Computed values

Calculations on the neutral Mg<sub>i</sub> defect in MgNi<sub>2</sub>O<sub>5</sub> [C222<sub>1</sub>] (32-atom supercell) with HLE16 (remark: doubtful: the moment doesn't fit the electron count, so bands are partly filled on this k-mesh) yield a net spin moment of the cell of 3.335 μB and a largest spin moment on one atom of 1.049 μB.
Calculations on NiAsO<sub>4</sub> [I4<sub>1</sub>md] with r2SCAN yield an energy of formation of -1.22 eV/atom.